Calculated properties

With DFT (r2SCAN), we obtain for an O atom (bonded to 4 Zn; 2.58 Å from the defect) at an O vacancy with one H 3.4 Å away (charge -1; as H on metal; the missing O was bonded to 1 Ga and 2 Zn; the metals nearest to the vacant site are Zn at 1.6 Å, Zn at 1.7 Å, Zn at 2.1 Å, Zn at 2.2 Å and Zn at 3.3 Å) in amorphous InGaZnO_x (In/Ga/Zn molar ratio 1/1/4) (remark: such values missed their lab check; a learned potential made the glass; it may ionize in a larger cell; metals trap two of the electrons, and in HSE06 such forms are almost never as stable as charge +1; includes a lasting rearrangement of the glass) a ¹⁷O C_Q of -2.56 MHz and an EFG asymmetry parameter η of 0.52.
Calculations on the reaction GaCl3* + CO(g) → GaCl3(CO)* at a top Ga atom (originally bonded to 3 O) on clean β-Ga$_2$O$_3$(010) surface (1.37 nm² supercell) with ωB97M-V//r2SCAN+rVV10 (remark: not checked against measurements; a state may be metastable; the surface is metastable, as it has a lower form) yield a reaction energy for uptake of the ligand of 0.23 eV.
With HSE06 ΔSCF on r2SCAN+rVV10 geometries, we obtain for a surface Hf atom (bonded to 6 O, and to Cl of the adsorbate; 1.5 Å below the adsorbate-free surface's top heavy atom; one of 2 alike) beside reacted SiMe2Cl2 (split into C2H6ClSi (on Hf and O) and Cl (on Hf)) on hydroxylated monoclinic HfO2(-111), with 2.3 terminal OH and 2.3 bridging OH per nm² (coverage 0.76 per nm²) (remark: its lab check passed, but had no case like this; other products may be lower; less sure for a transition metal in a compound) a Hf 4f7/2 core-level shift with respect to the substrate line of 0.10 eV.
With r2SCAN+rVV10, we obtain for the ligand transfer F* + SiCl4 → Cl* + SiFCl3, which hands Cl to a top Zr atom (originally bonded to 5 F and 3 O; already with 1 Cl in place of as many F) on fluorine-terminated m-ZrO$_2$($\bar{1}$11) with a F surface density of 18.0 nm⁻² (1.33 nm² supercell) (remark: not checked against measurements; the product has a lower form; the starting surface has a lower form; the surface is metastable, as it has a lower form) a reaction energy from the separated reactants to the separated products of 1.16 eV and an energy to desorb the gaseous product of 0.97 eV.